DFT results

When H substituting for O (HO) (site 1 of 3) in theta-alumina (dopant: H, 4.17%) is calculated with MS1, the net spin moment of the cell is 1 μB and the largest spin moment on one atom is 0.150 μB.
We ran r²SCAN+SOC on Pt5InBi (P4/mmm) and found that its density of states within about 0.4 eV of the Fermi level is 0.371 states/eV per atom.
When AuCu₂InSn₄ (P3̄m1) is calculated with r2SCAN, the formation energy is 0.00 eV/atom.
We ran r2SCAN on Ti4NiCu (P4/mmm) and found that its density of states within about 0.4 eV of the Fermi level is 0.721 states/eV per atom.
We ran PBEsol on a neutral As vacancy defect (VAs) (3-fold site) in Ba₃Au₂Zn₂As₄ (P3̄m1) (supercell size: 33 atoms) (remark: doubtful) and found that its net spin moment of the cell is 0.333 μB and its largest spin moment on one atom is 0.018 μB.
When Ga substituting for Zn (GaZn) in Zn₃Si₃WO₁₂ (R3) (1-in-6 replacement) is calculated with r2SCAN, the substitution energy is 1.02 eV.
When the Y₂HfN₃ (001) surface (I4/mmm) (slab thickness = 14.1 Å) is calculated with r2SCAN, the calculated band gap is 0.00 eV.
We ran rVV10 on a free-standing 2D crystal of uranyl metaborate (C2) (2 layers thick) and found that its cleavage energy is 0.43 J/m2.
When a neutral Bi vacancy defect (VBi) (8-fold site) in HfZr₂Ni₄Bi₄ (Fmm2) (relative to the pure elements, supercell of 33 atoms) is calculated with r2SCAN, the formation energy is 4.63 eV.
When Sb substituting for Zn (SbZn) (site 5 of 5) in Mg₃Zn₅S₅Te₃ (P3m1) (1-in-15 replacement) is calculated with BEEF-vdW, the net spin moment of the cell is 0.984 μB and the largest spin moment on one atom is 0.218 μB.
When VMoS2TeSe (Pm) is calculated with rev-vdW-DF2, the density of states within about 0.4 eV of the Fermi level is 0.359 states/eV per atom, the spin polarisation near the Fermi level is -20.31 %, the largest spin moment on one atom is 0.692 μB and the energy of mixing from VMoS2Te2 and VMoS2Se2 in the R3m structure is -3.843 meV/atom.
When RhPd2In4 (I4/mmm) is calculated with r2SCAN, the lattice constant a is 6.374 Å and the lattice constant c is 6.575 Å.
We ran MACE-MPA-0 (machine-learned potential) on Sc₄RhInGa₂ (R3̄m) and found that its shear modulus (Hill average) is 32.39 GPa, its Young's modulus (Hill average) is 84.86 GPa, its elastic constant C11 is 125.9 GPa, its elastic constant C12 is 55.98 GPa, its elastic constant C13 is 42.37 GPa and its elastic constant C33 is 137.1 GPa.
When Se substituting for S (SeS) in RbAuZnS₂ (C2/m) (1-in-12 replacement) is calculated with HSE06 (remark: doubtful: it includes the strain energy of another functional's geometry), the substitution energy is 0.10 eV.
When a neutral Fe-on-Cu antisite in Ti2FeRh2CuAl2 (P-4m2) (32-atom cell, from the pure elements) is calculated with PBEsol, the formation energy is -0.63 eV.
We ran r2SCAN on a neutral Rh vacancy defect (VRh) in Rh₂Ga₅ (P1̄) (supercell size: 28 atoms) and found that its mean outward shift of the defect site's first shell of neighbours is -0.026 Å and its largest shift of a host atom is 0.261 Å.
When Si substituting for Ga (SiGa) in SrCuGa₂Al (I4̄m2) (1-in-10 replacement) is calculated with r2SCAN, the density of states within about 0.4 eV of the Fermi level is 0.321 states/eV per atom.
We ran HSE06 on Hf2CoNi6 (C2/m) and found that its density of states within about 0.2 eV of the Fermi level is 0.342 states/eV per atom, its spin polarisation near the Fermi level is -0.72 % and its largest spin moment on one atom is 1.897 μB.
We ran MGGAC on HfZrGa₂ (I4̄m2) and found that its density of states within about 0.2 eV of the Fermi level is 0.452 states/eV per atom.
When the Ba₂SeTe (112̄0) surface (R3̄m) (slab thickness = 19.0 Å) is calculated with HSEsol (remark: doubtful: it includes the strain energy of another functional's geometry), the surface energy is 0.60 J/m2.
We ran PBEsol on AgCuGa₂Se₄ (Amm2) and found that its shear modulus (Hill average) is 21.97 GPa, its Young's modulus (Hill average) is 59.20 GPa, its highest zone-centre vibration of the computed cell is 255.2 cm⁻¹, its Poisson's ratio (Hill average) is 0.347, its longitudinal speed of sound in a polycrystal is 4.065 km/s and its transverse speed of sound in a polycrystal is 1.966 km/s.
When the neutral Cl self-interstitial (Clᵢ) in cesium tetrachloroferrate(III) (Pnma) (relative to the pure elements, supercell of 24 atoms) is calculated with PET-OMat-S (machine-learned potential), the formation energy is 0.13 eV.
When Sc₃Rh₂Al (P4/mmm) is calculated with TASK, the density of states within about 0.4 eV of the Fermi level is 0.410 states/eV per atom.
When the TlNi₃O₆ (100) surface (C2/m) (slab thickness = 9.4 Å) is calculated with LDA, the density of states within about 0.2 eV of the Fermi level is 0.461 states/eV per atom, the spin polarisation near the Fermi level is -19.10 % and the largest spin moment on one atom is 0.732 μB.
We ran PBEsol on a neutral Sn-on-Ti antisite (next to 1 Sn and 11 Ti) in Ti8Sn (I4/mmm) (27-atom cell, Ti-rich) and found that its formation energy is 0.28 eV.
We ran PBEsol on S substituting for Te (STe) (site 4 of 4) in PtPd₃Te₈ (P3̄m1) (dopant: S, 4.17%) and found that its density of states within about 0.4 eV of the Fermi level is 0.446 states/eV per atom.
We ran MACE-MPA-0 (machine-learned potential) on La₂AgCu (Pmc2₁) and found that its lowest optical phonon at the zone centre (negative if imaginary) is 41.36 cm⁻¹.
When HfZr₃Co₄Zn₂ (C2) is calculated with PET-OMat-S (machine-learned potential), the bulk modulus is 140 GPa.
When a neutral Si vacancy defect (VSi) (site 6 of 7) in SnSi₇ (P2₁/m) (32-atom simulation cell, Si-rich chemical potentials) is calculated with r2SCAN, the formation energy is 2.82 eV.
We ran PBEsol on a neutral Hf vacancy defect (VHf) (site 1 of 2) in Hf₂CSn (R3m) (supercell size: 28 atoms) and found that its density of states within about 0.4 eV of the Fermi level is 0.341 states/eV per atom.
We ran r²SCAN+rVV10 on Ba substituting for Cs in Cs2Sb2Al2O7 (P-3m1) (1 in 6) (remark: doubtful: the moment doesn't fit the electron count, so bands are partly filled on this k-mesh) and found that its net spin moment of the cell is 0.565 μB and its largest spin moment on one atom is 0.010 μB.
We ran PBE0@PBE on the (11-20) surface of Ga3AlAs4 (P3m1) (10.0 Å film) and found that its calculated smallest direct gap is 2.739 eV. As measured, Ga0.75Al0.25As (alloy, F-43m) has a band gap of 1.81 eV (film, 300 K, direct, reflectivity).